First-principles data

C5Ti2WZr2 in R-3m was studied in HSE06, where its E_f equals -0.77 eV per atom.